| Formula | Case | Theory | Remark | Result |
|---|---|---|---|---|
| Σ11 (554)/(-1-18)[1-10] asymmetric tilt grain boundary in bcc W | - | PBEsol with spin–orbit coupling + Landauer transport | the same calculation in r2SCAN missed its lab check | areal resistance 2.00 fΩ m²; mean reflection coefficient for electrons arriving from the (554) grain 61.0 %; mean reflection coefficient for electrons arriving from the (1̄1̄8) grain 62.1 %; Landauer–Büttiker conductance per unit area 0.3083 ×10¹⁵ S/m² |
| the Σ13 (320)[001] symmetric tilt grain boundary in rock-salt TiN | - | r2SCAN + Landauer transport | this method missed its lab check on pure metals' clean boundaries; may not be converged | areal resistance 1.06 fΩ m²; ⟨R⟩, average electron reflection probability 57.0 %; Landauer–Büttiker conductance per unit area 0.5366 ×10¹⁵ S/m² |
| the bcc Mo(110) / about 20 Å of melt-quenched TaN / bcc Mo(110) junction | the lowest in energy of 3 small samples, listed from the bottom up, close-packed rows parallel | r2SCAN + Landauer transport | this method missed its lab check on sharp joins of pure metals; a learned potential made the glass | areal resistance 8.51 fΩ m²; ⟨R⟩, average electron reflection probability 90.8 %; Landauer–Büttiker conductance per unit area 0.1067 ×10¹⁵ S/m² |
| Σ57 (445)[1-10] symmetric tilt grain boundary in fcc Cu | - | r2SCAN + Landauer transport | this method missed its lab check; a lower structure may exist | areal resistance 0.103 fΩ m²; ⟨R⟩, average electron reflection probability 10.3 %; Landauer–Büttiker conductance per unit area 1.000 ×10¹⁵ S/m² |
| hcp Ru(0001) / 4 atomic planes of CsCl-type RuAl(110) / hcp Ru(0001) junction | listed bottom to top, 15:8:15 surface-cell match, strain ≤ 2.6%, close-packed rows parallel | PBEsol + Landauer transport | the same calculation in r2SCAN missed its lab check on sharp joins of pure metals; an idealized interface | areal resistance 2.05 fΩ m²; ⟨R⟩, average electron reflection probability 77.2 %; Landauer–Büttiker conductance per unit area 0.3773 ×10¹⁵ S/m² |
| bcc Mo(110) / 7.2 N atoms per nm² / hcp Ru(0001) junction | stack order bottom → top, 14:15 coincidence-lattice match, strained by at most 1.4%, twist angle 11° between consecutive crystals' close-packed rows | PBEsol + Landauer transport | the same calculation in r2SCAN missed its lab check on sharp joins of pure metals; an idealized interface | areal resistance 1.10 fΩ m²; mean reflection coefficient for electrons arriving from the bottom Mo layer 54.8 %; average reflection probability R for electrons incident from the upper Ru side 66.7 %; Landauer–Büttiker conductance per unit area 0.5520 ×10¹⁵ S/m² |
| C40 NbSi₂(0001)/C40 NbSi₂(0001) interface with 6.7 × 10¹⁴ Cl atoms/cm² | stacking from bottom to top, close-packed rows parallel | PBEsol + Landauer transport | the same calculation in r2SCAN missed its lab check on sharp joins of pure metals; an idealized interface | areal resistance 8.03 fΩ m²; ⟨R⟩, average electron reflection probability 74.1 %; Landauer–Büttiker conductance per unit area 0.09232 ×10¹⁵ S/m² |
| the asymmetric 52.2° grain boundary (5 -11 3)/(-5 -9 7) (Σ31) in bcc Mo | - | PBEsol + Landauer transport | the same calculation in r2SCAN missed its lab check; may not be converged | areal resistance 0.870 fΩ m²; mean reflection coefficient for electrons arriving from the (5 1̄1 3) grain 52.2 %; mean reflection coefficient for electrons arriving from the (5̄ 9̄ 7) grain 51.8 %; Landauer–Büttiker conductance per unit area 0.5974 ×10¹⁵ S/m² |
| Σ41 (910)[001] symmetric tilt grain boundary in bcc Ta | - | PBEsol with spin–orbit coupling + Landauer transport | the same calculation in r2SCAN missed its lab check; a lower structure may exist | areal resistance 0.377 fΩ m²; ⟨R⟩, average electron reflection probability 40.6 %; Landauer–Büttiker conductance per unit area 1.076 ×10¹⁵ S/m² |
| the MnP-type NiSi(010) / 7 atomic planes of Ta-terminated rock-salt TaN(111) / MnP-type NiSi(010) junction | listed from the bottom up, matched at 3:10:3 surface cells, strained by up to 2.3%, each crystal's close-packed rows turned from the last one's by 7° then 7° | PBEsol + Landauer transport | the same calculation in r2SCAN missed its lab check on sharp joins of pure metals; an idealized interface; a lower structure may exist | areal resistance 3.40 fΩ m²; ⟨R⟩, average electron reflection probability 65.7 %; Landauer–Büttiker conductance per unit area 0.1932 ×10¹⁵ S/m² |
| the asymmetric 35° grain boundary (7 -9 2 13)/(-5 -1 6 17) in hcp Ru | - | LAK + Landauer transport | the same calculation in r2SCAN missed its lab check | areal resistance 0.716 fΩ m²; mean reflection coefficient for electrons arriving from the (7 9̄ 2 13) grain 55.1 %; mean reflection coefficient for electrons arriving from the (5̄ 1̄ 6 17) grain 56.1 %; Landauer–Büttiker conductance per unit area 0.7768 ×10¹⁵ S/m² |
| the FeB-type TiSi(010) / 4 atomic planes of hcp Ru(0001) / FeB-type TiSi(010) junction | listed from the bottom up, matched at 3:15:3 surface cells, strained by up to 2.1%, each crystal's close-packed rows turned from the last one's by 8° then 8° | r2SCAN + Landauer transport | this method missed its lab check on sharp joins of pure metals; an idealized interface; it has moments that may be an artifact; a lower structure may exist | areal resistance 7.39 fΩ m²; ⟨R⟩, average electron reflection probability 64.9 %; Landauer–Büttiker conductance per unit area 0.08779 ×10¹⁵ S/m² |
| the asymmetric 47° grain boundary (-1 0 1)/(0 0 -1) in MnP-type NiSi | - | r2SCAN + Landauer transport | this method missed its lab check on pure metals' clean boundaries; may depend on the cell's size; may not be converged | areal resistance 2.36 fΩ m²; mean reflection coefficient for electrons arriving from the (1̄ 0 1) grain 61.4 %; mean reflection coefficient for electrons arriving from the (0 0 1̄) grain 53.3 %; Landauer–Büttiker conductance per unit area 0.2429 ×10¹⁵ S/m² |
| Cu(111)/Ru(0001) (fcc/hcp) contact with 6.8 at./nm² of interfacial O | stack order bottom → top, 13:12 coincidence-lattice match, strained by at most 1.4%, twist angle 16° between consecutive crystals' close-packed rows | PBEsol + Landauer transport | the same calculation in r2SCAN missed its lab check on sharp joins of pure metals; an idealized interface; a lower structure may exist | areal resistance 1.30 fΩ m²; mean reflection coefficient for electrons arriving from the bottom Cu layer 55.9 %; average reflection probability R for electrons incident from the upper Ru side 71.5 %; Landauer–Büttiker conductance per unit area 0.4894 ×10¹⁵ S/m² |
| the CsCl-type NiAl(110) / about 10 Å of melt-quenched Ta3SiN2 / CsCl-type NiAl(110) junction | the lowest in energy of 3 small samples, listed from the bottom up, close-packed rows parallel | PBEsol + Landauer transport | the same calculation in r2SCAN missed its lab check on sharp joins of pure metals; a learned potential made the glass | areal resistance 3.04 fΩ m²; ⟨R⟩, average electron reflection probability 76.1 %; Landauer–Büttiker conductance per unit area 0.2506 ×10¹⁵ S/m² |
| the Σ65 (810)[001] symmetric tilt grain boundary in fcc Al | - | r2SCAN + Landauer transport | this method missed its lab check | areal resistance 0.248 fΩ m²; ⟨R⟩, average electron reflection probability 26.6 %; Landauer–Büttiker conductance per unit area 1.069 ×10¹⁵ S/m² |